Calculated properties

Rh3Ni(100) slab (I4/mmm), 3.7 Å thick
functional: optPBE-vdW
remark: doubtful
total magnetic moment per atom: 0.33 Bohr magnetons per atom

Ti4Cu2O (Fd-3m)
functional: HSEsol
largest local spin magnetic moment μ_spin: 0.443 μ_B

SrHN(001) slab (Cmcm), 16.3 Å thick
functional: HISS
remark: doubtful: it includes the strain energy of another functional's geometry
surface energy σ: 0.34 J m⁻²

Sc2ZrNiCu2Al2Ga (Amm2)
functional: PET-OMat-S (machine-learned potential)
remark: doubtful: it relaxed to a cell whose proportions differ from the given one's by over 8%
enthalpy of formation: -0.53 eV/atom